Computed values

compound; space group; functional; remark; mixing energy relative to Mn3Al5 and Ru3Al5 in the P4/mmm structure [meV atom⁻¹]
MnRu2Al5; I4/mmm, #139; r2SCAN; doubtful: it includes the strain energy of another functional's geometry; 2.102